Simulation summary

crystal	system	theory	remark	result
a free-standing (210) film of 8 cation layers cut from antipolar orthorhombic (Pbca) Hf0.5Zr0.5O2	indexed on a 10.0 × 5.2 × 5.1 Å cell, Hf and Zr in alternate planes, bare	r2SCAN+rVV10	not checked against measurements	average metal–oxygen bond distance for O bonded to 2 cations on the side with the higher vacuum level 1.99 Å; average Bader charge of 2-fold cation-coordinated oxygen at the higher-vacuum-level surface -1.26 e; average metal–oxygen bond distance for O bonded to 3 cations on the side with the higher vacuum level 2.11 Å; average Bader charge of 3-fold cation-coordinated oxygen at the higher-vacuum-level surface -1.31 e
freestanding (110)-oriented tetragonal ZrO$_2$ (P42/nmc) thin film with a thickness of 4 cation layers	indices in the a, b, c = 3.6, 3.6, 5.2 Å setting, adsorbate-free, no symmetry breaking allowed	r2SCAN+rVV10	not checked against measurements; keeps its phase only while its symmetry is held	average bond length of 2-fold coordinated surface O 2.05 Å; mean Bader charge q$_B$ of μ_2-O at the surface -1.27 e; average bond length of 3-fold coordinated surface O 2.14 Å; mean Bader charge q$_B$ of μ_3-O at the surface -1.35 e
vacuum-separated HfO$_2$ (110) slab containing 12 cation planes and constructed from the non-centrosymmetric orthorhombic structure (space group Pca2_1)	polar axis along c, clean surfaces	r2SCAN+rVV10	not checked against measurements	average bond length of 2-fold coordinated surface O 2.00 Å; mean Bader charge q$_B$ of μ_2-O at the surface -1.26 e; average bond length of 3-fold coordinated surface O 2.10 Å; mean Bader charge q$_B$ of μ_3-O at the surface -1.31 e